When Fe3GaMg2 [R-3m] is calculated with DFT (PBEsol), the net magnetization is 0.99 μB per atom.